Computed values

| formula | space group | method | energy gain of the lowest magnetic state found (collinear or noncollinear) over the trial's own order [meV per magnetic atom] | non-collinear energy gain ΔE at fixed cell and atomic positions [meV per magnetic atom] | angle between the nearest non-collinear spins [degrees] | E(lowest collinear) − E(noncollinear) [meV per magnetic atom] | stabilisation energy of non-coplanar magnetic order with respect to the lowest-energy planar or collinear order [meV per magnetic atom] | energy of the FM state above the lowest magnetic order (collinear or noncollinear) [meV per magnetic atom] |
|---|---|---|---|---|---|---|---|---|
| MnHfN2 | No. 33 | r²SCAN | 3.4 | 2.8 | 135 | 3.4 | 0.0 | 184 |